DFT results

Calculations on Ti2ScN (#166) with N12 yield a mean atomic volume of 14.6 A^3/atom.
With LDA, we obtain for C4H3N3 (Pc) (+4.5% uniaxial strain along [001], other dimensions held) a hole effective mass m_h* harmonically averaged over directions of 4.689 m₀, a strain energy per atom of 4.509 meV per atom and a uniaxial normal stress (compression negative) of 2.896 GPa.
With LDA, we obtain for Ba3Mg3In2Ga (#189) (remark: doubtful) a DOS within ~0.2 eV of E_F of 0.823 states/eV per atom.
Calculations on W3Sn (Pm-3n) with PET-OMat-S (machine-learned potential) yield an E_f of 0.39 eV per atom.
Calculations on cinnabar (HgS) with rev-vdW-DF2 (remark: doubtful: two programs disagree under rev-vdW-DF2) yield a CBM effective mass of 0.76 m₀. In the lab, HgS (β, F-43m) shows an electron mass of 0.028 m_e.
With SCAN, we obtain for dimorphite (As4S3) (remark: doubtful: the cell may not be fully relaxed) a computed VBM–CBM gap of 2.32 eV.
Calculations on antiperovskite Ni3GaC with r²SCAN+rVV10 yield a DOS within ~0.2 eV of E_F of 0.416 states/eV per atom.
Calculations on C6H8O4 (#1) ((010)-plane biaxial strain: +3.6%, cell clamped out of plane) with HSE06+D3 (remark: doubtful) yield a hole effective mass m_h* harmonically averaged over directions of 5.265 m₀.
With SevenNet-l3i5 (machine-learned potential), we obtain for MnGa4 (#229) (remark: not the ground state) a mean atomic volume of 17.6 A^3/atom.
With optB88-vdW, we obtain for BaPdS2 (#63) (-1% (001) biaxial strain) (remark: doubtful: the gap is so narrow that the bands may be inverted) a hole effective mass m_h* harmonically averaged over directions of 1.187 m₀.
With PET-MAD-S 1.6+D3(BJ) (machine-learned potential), we obtain for AsCl3 (#148) (4 GPa) a softest optical mode frequency at q = 0 (negative if unstable) of 81.28 cm⁻¹.
Calculations on Ta7VC4 (Pm) with v2-sregTM yield a DOS within ~0.4 eV of E_F of 0.300 states/eV per atom.